HISS gives oxygen vacancy (V_O) in the vicinity of the HfO2/Ge(001) interface (0.2 Å into the amorphous HfO2 from interface 2, the lower (001) face of Ge against HfO2, at a site bonded to 2 Ge + 1 Hf) (remark: one site in one model; a metastable level in HSE06; includes a wider rearrangement of the stack; the carrier is trapped on other atoms nearby; a lower structure may be missing; the same calculation in HSE06 missed its lab check) an ε(+2/+1) − E_VBM, Ge of 0.29 eV. HSE06 gives a Ge vacancy near the interface of pseudomorphic Ge on Si(001) (5.1 Å into the Ge from interface 1, at a site bonded to 4 Ge) (remark: one site in one model; this method missed its lab check) an ε(0/-1) − E_VBM, Ge of 0.07 eV, an Ec − E(0/-1), Ge of 0.37 eV, an ε(0/-1) − E_VBM, Si of 1.03 eV, an Ec − E(0/-1), Si of 0.09 eV, an ε(-1/-2) − E_VBM, Ge of 0.28 eV and an Ec − E(-1/-2), Ge of 0.17 eV. HSE06 predicts that oxygen vacancy (V_O) in the vicinity of the GeO2/Ge(001) interface (interface 2, depth 0.9 Å into a-GeO2, 2 germanium neighbors) (remark: one site in one model; one charge is only metastable; this method missed its lab check) has an ε(+2/+1) − E_VBM, Ge of -0.11 eV, an Ec − E(+2/+1), Ge of 0.78 eV, a (+2/+1) charge transition level above the VBM of amorphous GeO2 of 3.08 eV, a trap depth below the conduction band of amorphous GeO2, +2/+1 transition of 2.10 eV, an ε(+2/0) − E_VBM, Ge of -0.91 eV and an Ec − E(+2/0), Ge of 1.58 eV. HISS gives oxygen vacancy (V_O) in the vicinity of the Al2O3/Ge(001) interface (at 0.6 Å from interface 2 into a-Al2O3 (bottom Ge(001) face / a-Al2O3), site bonded to 1 Al plus 2 Ge) (remark: one site in one model; one charge is only metastable; includes a wider rearrangement of the stack; not converged with the cell's size; the same calculation in HSE06 missed its lab check) an ε(0/-2) − E_VBM, Ge of 1.13 eV.